| compound | space group | system | functional | remark | result |
|---|---|---|---|---|---|
| Gd3O | P6322 | - | DFT (r2SCAN) | - | min. optical phonon freq. at Γ (imag. as negative) 71.15 cm^-1 |
| CoH6Rb3 | Fm-3m | - | MACE-MPA-0 (machine-learned potential) | - | min. optical phonon freq. at Γ (imag. as negative) 79.17 cm^-1 |
| SrZrTeO6 | P312 | - | DFT (PBEsol) | - | min. optical phonon freq. at Γ (imag. as negative) 85.22 cm^-1; ⟨ε_∞⟩ 3.705; static refractive index n(0) averaged over directions 1.925; double refraction (n_e − n_o) -0.267 |
| Ge6SSe3Te2 | P3m1 | - | PET-MAD-S 1.6 (machine-learned potential) | - | min. optical phonon freq. at Γ (imag. as negative) 30.81 cm^-1 |
| F6PdSn | R-3m | - | DFT (r2SCAN) | - | min. optical phonon freq. at Γ (imag. as negative) -88.72 cm^-1 |
| C6H8F4Hg2N2 | P-1 | - | HSE06+D3(BJ) | - | min. optical phonon freq. at Γ (imag. as negative) 39.40 cm^-1 |
| Ba2Se6SrW | C2/m | - | PET-MAD-S 1.6 (machine-learned potential) | - | min. optical phonon freq. at Γ (imag. as negative) -49.84 cm^-1 |
| GaNiTa | P-62m | - | SevenNet-l3i5 (machine-learned potential) | doubtful: it relaxed to a cell whose proportions differ from the given one's by over 8% | min. optical phonon freq. at Γ (imag. as negative) 73.27 cm^-1 |
| AlAsNSb | P3m1 | - | PET-OMat-S (machine-learned potential) | - | min. optical phonon freq. at Γ (imag. as negative) -186.9 cm^-1 |
| NaMgAsI6 | P312 | - | DFT (PBEsol) | - | min. optical phonon freq. at Γ (imag. as negative) 28.24 cm^-1; ⟨ε_∞⟩ 5.610; static refractive index n(0) averaged over directions 2.369; double refraction (n_e − n_o) -0.219 |
| Al5Ru2Ti | Pmmm | - | hybrid DFT (HSE06) | - | min. optical phonon freq. at Γ (imag. as negative) -90.27 cm^-1 |
| Al2LaLuO6 | P4/mmm | - | DFT (PBEsol) | - | min. optical phonon freq. at Γ (imag. as negative) -185.4 cm^-1; ⟨ε_∞⟩ 4.796; static refractive index n(0) averaged over directions 2.190; double refraction (n_e − n_o) 0.000 |
| F4H2Mg | C2/m | - | r²SCAN+D3(BJ) | - | min. optical phonon freq. at Γ (imag. as negative) -124.3 cm^-1 |
| N2O5Zr4 | I4cm | biaxially strained by -1% in the (110) plane | DFT (r2SCAN) | - | min. optical phonon freq. at Γ (imag. as negative) 133.8 cm^-1; ⟨ε_∞⟩ 5.975; static refractive index n(0) averaged over directions 2.444 |
| LiZrNiIn | P4/nmm | - | DFT (PBEsol) | - | min. optical phonon freq. at Γ (imag. as negative) 68.76 cm^-1 |
| PbSiO4 | F-43m | on the lattice of SnSiO4 | DFT (PBEsol) | - | min. optical phonon freq. at Γ (imag. as negative) -221.5 cm^-1 |
| Cu2Ir3Pt | P4mm | - | SevenNet-l3i5 (machine-learned potential) | - | min. optical phonon freq. at Γ (imag. as negative) 50.42 cm^-1 |
| BaCaNb2O6 | P4/mmm | - | SevenNet-0 (machine-learned potential) | - | min. optical phonon freq. at Γ (imag. as negative) -100.5 cm^-1 |
| Hf2CoMg | F-43m | - | BEEF-vdW | - | min. optical phonon freq. at Γ (imag. as negative) 70.15 cm^-1 |
| C2CoPu | Amm2 | - | DFT (r2SCAN) | doubtful | min. optical phonon freq. at Γ (imag. as negative) 155.3 cm^-1 |
| AgCuGeHgTe4 | I-4 | - | PET-OMAD-S (machine-learned potential) | - | min. optical phonon freq. at Γ (imag. as negative) 27.14 cm^-1 |
| NTi4 | Cmce | - | MACE-MPA-0 (machine-learned potential) | - | min. optical phonon freq. at Γ (imag. as negative) 70.19 cm^-1 |
| CaO6Sr5 | C2/m | - | rigid-ion Morse (force field) | - | min. optical phonon freq. at Γ (imag. as negative) 118.1 cm^-1 |
| AlCCuFe2 | P4/mmm | - | DFT (LDA) | - | min. optical phonon freq. at Γ (imag. as negative) 97.60 cm^-1 |
| ErSBr | Pmmn | - | rVV10 | - | min. optical phonon freq. at Γ (imag. as negative) 31.54 cm^-1 |
| F3FeH6O3 | R3m | - | PET-OMat-S (machine-learned potential) | not the ground state; doubtful: it relaxed to a cell whose proportions differ from the given one's by over 8% | min. optical phonon freq. at Γ (imag. as negative) 71.78 cm^-1 |
| InMnNi6 | P4/mmm | - | SevenNet-0 (machine-learned potential) | - | min. optical phonon freq. at Γ (imag. as negative) 84.42 cm^-1 |
| Fe2Mn5Ni7 | P4/mmm | - | DFT (PBEsol) | - | min. optical phonon freq. at Γ (imag. as negative) 64.16 cm^-1 |
| CoGa4Sc5 | P4/mmm | - | SevenNet-0 (machine-learned potential) | - | min. optical phonon freq. at Γ (imag. as negative) 41.84 cm^-1 |
| NbSeSi | P4/nmm | - | rev-vdW-DF2 | - | min. optical phonon freq. at Γ (imag. as negative) 90.38 cm^-1 |
| CNNaO | R3m | under 4 GPa | CHGNet 0.3.0 (machine-learned potential) | - | min. optical phonon freq. at Γ (imag. as negative) 151.8 cm^-1 |
| Ru3V | Pm-3m | - | PET-OMat-S (machine-learned potential) | - | min. optical phonon freq. at Γ (imag. as negative) 129.7 cm^-1 |